Crystal  Theory  Energy relative to the P3m1 structure [meV/atom]
3C-silicon carbide  RPBE  -0.66